Computed values

We ran WC on Mg incorporated on the In sublattice (Mg_In) in ZrZnInAl (Pmmm, #47) (substitution level 1/8) and found that its near-Fermi-level density of states (DOS, window half-width ≈ 0.4 eV) is 0.285 states/eV per atom.
We ran DFT-r2SCAN on the (10-11) surface of Au2Sn3 (R-3c) (11.7 Å film) and found that its near-Fermi-level density of states (DOS, window half-width ≈ 0.2 eV) is 0.442 states/eV per atom.
We ran DFT-r2SCAN on Ti₅MoRu₄ (P4/mmm, #123) and found that its atomic volume is 14.7 Å³/atom.
We ran PBEsol+DMFT on a neutral missing Cu atom (v_Cu) in Ni₇Cu₂ (P3̄1m, #162) (supercell of 27 atoms) and found that its maximum long-time d-shell magnetic moment in the paramagnetic phase is 0.435 μ_B and its highest instantaneous on-site magnetic moment of the d electrons is 1.041 μ_B.
When a neutral missing Ge atom (v_Ge) in Ru₄Zn₂GaGe (P4/mmm, #123) (32-atom cell, μ_i = μ_i(pure element)) is calculated with DFT-HSE06 (remark: doubtful: it includes the strain energy of another functional's geometry), the formation energy is 5.23 eV.
When a neutral Cl vacancy (site 3 of 3) in TaCl4 (C2/m) (40-atom cell) is calculated with HSE06+D3(BJ), the computed maximum gap around the Fermi energy is 1.085 eV, the computed occupied-unoccupied gap is 0.875 eV, the net spin magnetic moment per cell is 1 μ_B and the largest atomic spin magnetic moment is 0.433 μ_B.
When Mo substituting for Zr (site 1 of 3) in HfZr5N6 (P-6m2) (1 in 20) is calculated with DFT-HSE06, the energy of substitution is 3.32 eV.
We ran MVS on Pb₂HfNbO₆ (I4mm, #107) and found that its near-Fermi-level density of states (DOS, window half-width ≈ 0.4 eV) is 0.388 states/eV per atom.
We ran HSE06+D3(BJ) on an isolated sheet of Ca₃Cu₂O₄Br₂ (I4/mmm, #139) (1 monolayer) (remark: doubtful: it includes the strain energy of another functional's geometry) and found that its formation energy from the elements is -1.97 eV per atom.
We ran r2SCAN+D3(BJ) on a neutral Mo antisite on the Zr site (Mo_Zr) (12-fold site) in Zr₄MoIn₃ (P4/mmm, #123) (supercell of 32 atoms) and found that its near-Fermi-level density of states (DOS, window half-width ≈ 0.4 eV) is 0.622 states/eV per atom.
We ran DFT-r2SCAN on Ta₂Nb₄As₃P₃ (C2, #5) and found that its lattice parameter a is 4.795 angstrom, its b-axis lattice constant is 11.62 angstrom and its c is 7.553 angstrom.
When the Ba₂PdO₃ (001) surface (Immm, #71) (6.6 Å slab) is calculated with DFT-r2SCAN, the average nearest-neighbour interatomic distance is 2.283 angstrom, the extent of the slab's atomic coordinates along the surface normal is 4.112 angstrom and the shortest interatomic distance is 2.052 angstrom.